Simulation summary

Within GGA-PBEsol, LaPdZnGe2 (1 0 0) (space group I-4m2) (6.3 Å slab) (remark: doubtful: the cell's symmetry or starting geometry may have kept it from a lower structure) is found to have a near-Fermi-level density of states (DOS, window half-width ≈ 0.2 eV) of 0.614 states/eV per atom.

A (010) film of Mg2CuNiGe2 (about 12 Å thick ({001} on the underlying tetragonal axes)) was studied in HSE06 hybrid DFT, where its near-Fermi-level density of states (DOS, window half-width ≈ 0.2 eV) equals 0.423 states/eV per atom.